{"compound": "reaction Rh(Me-amd)(CO)2(g) + 13/2 H2O2(g) → Rh(s) + 4 CO2(g) + 2 HCN(g) + 3 H2(g) + 7 H2O(g)", "system": "Me-amd: N,N'-dimethylacetamidinate", "method": "rev-vdW-DF2", "remark": "this method missed its lab check, putting depositions too far uphill", "ZPE-uncorrected reaction energy (electronic energies only) [eV]": -17.17, "free energy change of the reaction at 200 °C, 1 bar of each gas [eV]": -23.23, "free energy change of the reaction at 300 °C, 1 bar of each gas [eV]": -24.31, "free energy change of the reaction at 400 °C, 1 bar of each gas [eV]": -25.39}
{"compound": "reaction Mo((CH3)3CN)2(N(CH3)2)2(g) + 12 HCOOH(g) → Mo(s) + 24 CO(g) + 27 H2(g) + 2 N2(g)", "method": "RPBE//rev-vdW-DF2", "remark": "this method missed its lab check, putting depositions too far uphill", "ZPE-uncorrected reaction energy (electronic energies only) [eV]": 29.84, "free energy change of the reaction at 200 °C, 1 bar of each gas [eV]": -2.86, "free energy change of the reaction at 300 °C, 1 bar of each gas [eV]": -8.27, "free energy change of the reaction at 400 °C, 1 bar of each gas [eV]": -13.71}
{"compound": "reaction Ni(iPr-amd)2(g) + 4 SiH2I2(g) → NiSi2(s) + 2 CH3CH(CH3)NC(CH3)NC(CH3)CH3(g) + 2 SiI4(g) + 5 H2(g)", "system": "iPr-amd: N,N'-diisopropylacetamidinate", "method": "rev-vdW-DF2", "remark": "this method missed its lab check, putting depositions too far uphill", "ZPE-uncorrected reaction energy (electronic energies only) [eV]": -0.63, "free energy change of the reaction at 200 °C, 1 bar of each gas [eV]": -3.36, "free energy change of the reaction at 300 °C, 1 bar of each gas [eV]": -3.84, "free energy change of the reaction at 400 °C, 1 bar of each gas [eV]": -4.32}
{"compound": "reaction RhCp(CO)2(g) + 2 AlH3(N(CH3)3)(g) → RhAl(s) + AlCp(g) + 2 N(CH3)3(g) + 2 CO(g) + 3 H2(g)", "method": "RPBE//rev-vdW-DF2", "remark": "this method missed its lab check, putting depositions too far uphill", "ZPE-uncorrected reaction energy (electronic energies only) [eV]": -0.47, "free energy change of the reaction at 200 °C, 1 bar of each gas [eV]": -3.72, "free energy change of the reaction at 300 °C, 1 bar of each gas [eV]": -4.34, "free energy change of the reaction at 400 °C, 1 bar of each gas [eV]": -4.97}
{"compound": "reaction Ru(acac)2(CO)2(g) + 6 (CH3)2NNH2(g) → Ru(s) + 6 CH3NCH2(g) + 6 HCN(g) + 6 CO(g) + 13 H2(g)", "system": "acac: acetylacetonate", "method": "optB88-vdW//rev-vdW-DF2", "remark": "this method missed its lab check, putting depositions too far uphill", "ZPE-uncorrected reaction energy (electronic energies only) [eV]": 18.62, "free energy change of the reaction at 200 °C, 1 bar of each gas [eV]": -1.97, "free energy change of the reaction at 300 °C, 1 bar of each gas [eV]": -5.43, "free energy change of the reaction at 400 °C, 1 bar of each gas [eV]": -8.92}
{"compound": "reaction Ir(C2H4)2Cp(g) + 9 NH3(g) → Ir(s) + 9 HCN(g) + 31/2 H2(g)", "method": "RPBE//rev-vdW-DF2", "remark": "this method missed its lab check, putting depositions too far uphill", "ZPE-uncorrected reaction energy (electronic energies only) [eV]": 17.12, "free energy change of the reaction at 200 °C, 1 bar of each gas [eV]": 4.45, "free energy change of the reaction at 300 °C, 1 bar of each gas [eV]": 2.53, "free energy change of the reaction at 400 °C, 1 bar of each gas [eV]": 0.58}
{"compound": "reaction CoH(PF3)4(g) + 3/2 SiH3Cl(g) → CoSi(s) + 1/2 SiHCl3(g) + 4 PF3(g) + 5/2 H2(g)", "method": "rev-vdW-DF2", "remark": "this method missed its lab check, putting depositions too far uphill", "ZPE-uncorrected reaction energy (electronic energies only) [eV]": 0.62, "free energy change of the reaction at 200 °C, 1 bar of each gas [eV]": -2.74, "free energy change of the reaction at 300 °C, 1 bar of each gas [eV]": -3.37, "free energy change of the reaction at 400 °C, 1 bar of each gas [eV]": -3.99}
{"compound": "reaction TiBr4(g) + 3/2 Si2H6(g) → TiSi(s) + 2 SiBr2(g) + 9/2 H2(g)", "method": "r²SCAN+rVV10//rev-vdW-DF2", "remark": "this method missed its lab check, putting depositions too far uphill", "ZPE-uncorrected reaction energy (electronic energies only) [eV]": 3.26, "free energy change of the reaction at 200 °C, 1 bar of each gas [eV]": 0.78, "free energy change of the reaction at 300 °C, 1 bar of each gas [eV]": 0.32, "free energy change of the reaction at 400 °C, 1 bar of each gas [eV]": -0.15}
{"compound": "gas-to-solid reaction forming one MoSi2(s) from MoBr4(g) and 4 SiH3N(CH3)2(g), with 4 CH3NCH2(g), 2 SiBr2(g) and 8 H2(g) as by-products", "method": "RPBE//rev-vdW-DF2", "remark": "this method missed its lab check, putting depositions too far uphill", "ZPE-uncorrected reaction energy (electronic energies only) [eV]": 4.13, "free energy change of the reaction at 200 °C, 1 bar of each gas [eV]": -2.20, "free energy change of the reaction at 300 °C, 1 bar of each gas [eV]": -3.30, "free energy change of the reaction at 400 °C, 1 bar of each gas [eV]": -4.42}
{"compound": "the reaction [RuCl2(CO)3]2(g) + 8 SiHCl3(g) → Ru2Si3(s) + 5 SiCl4(g) + 6 CO(g) + 8 HCl(g)", "method": "optB88-vdW//rev-vdW-DF2", "remark": "this method missed its lab check, putting depositions too far uphill", "ZPE-uncorrected reaction energy (electronic energies only) [eV]": 7.10, "free energy change of the reaction at 200 °C, 1 bar of each gas [eV]": 0.40, "free energy change of the reaction at 300 °C, 1 bar of each gas [eV]": -0.88, "free energy change of the reaction at 400 °C, 1 bar of each gas [eV]": -2.15}
{"compound": "reaction Ti(N(CH3)2)4(g) + 2 SiCl4(g) + 2 H2(g) → TiSi2(s) + 4 CH3NCH2(g) + 8 HCl(g)", "method": "optB88-vdW//rev-vdW-DF2", "remark": "this method missed its lab check, putting depositions too far uphill", "ZPE-uncorrected reaction energy (electronic energies only) [eV]": 11.56, "free energy change of the reaction at 200 °C, 1 bar of each gas [eV]": 5.92, "free energy change of the reaction at 300 °C, 1 bar of each gas [eV]": 4.89, "free energy change of the reaction at 400 °C, 1 bar of each gas [eV]": 3.85}
{"compound": "reaction Ni(dmap)2(g) + SiHCl3(g) + H2(g) → NiSi(s) + CH3N(CH3)CH2C(CH3)O(g) + CH3CHCH2(g) + CH3NCH2(g) + 3 HCl(g) + H2O(g)", "system": "dmap: 1-dimethylamino-2-propoxide", "method": "RPBE//rev-vdW-DF2", "remark": "this method missed its lab check, putting depositions too far uphill", "ZPE-uncorrected reaction energy (electronic energies only) [eV]": 1.36, "free energy change of the reaction at 200 °C, 1 bar of each gas [eV]": -2.46, "free energy change of the reaction at 300 °C, 1 bar of each gas [eV]": -3.19, "free energy change of the reaction at 400 °C, 1 bar of each gas [eV]": -3.91}
{"compound": "reaction 2 Ni(PF3)4(g) + SiCl4(g) + 2 H2(g) → Ni2Si(s) + 8 PF3(g) + 4 HCl(g)", "method": "RPBE//rev-vdW-DF2", "remark": "this method missed its lab check, putting depositions too far uphill", "ZPE-uncorrected reaction energy (electronic energies only) [eV]": 4.10, "free energy change of the reaction at 200 °C, 1 bar of each gas [eV]": -1.72, "free energy change of the reaction at 300 °C, 1 bar of each gas [eV]": -2.83, "free energy change of the reaction at 400 °C, 1 bar of each gas [eV]": -3.91}
{"compound": "reaction Nb(CH3O)5(g) + 2 SiH3CH3(g) → NbSi2(s) + 5 HCHO(g) + 9/2 H2(g) + 2 CH4(g)", "method": "r²SCAN+rVV10//rev-vdW-DF2", "remark": "this method missed its lab check, putting depositions too far uphill", "ZPE-uncorrected reaction energy (electronic energies only) [eV]": 7.54, "free energy change of the reaction at 200 °C, 1 bar of each gas [eV]": 1.52, "free energy change of the reaction at 300 °C, 1 bar of each gas [eV]": 0.47, "free energy change of the reaction at 400 °C, 1 bar of each gas [eV]": -0.58}
{"compound": "reaction Co(iPr-dad)2(g) + 2 SiH3N(CH3)2(g) → CoSi2(s) + 2 HN(CH3)2(g) + 10/3 CH3CCH(g) + 2 CH3CN(g) + C2H4(g) + 19/3 H2(g) + N2(g)", "system": "iPr-dad: 1,4-diisopropyl-1,4-diazabutadiene", "method": "RPBE//rev-vdW-DF2", "remark": "this method missed its lab check, putting depositions too far uphill", "ZPE-uncorrected reaction energy (electronic energies only) [eV]": 6.82, "free energy change of the reaction at 200 °C, 1 bar of each gas [eV]": -3.62, "free energy change of the reaction at 300 °C, 1 bar of each gas [eV]": -5.48, "free energy change of the reaction at 400 °C, 1 bar of each gas [eV]": -7.35}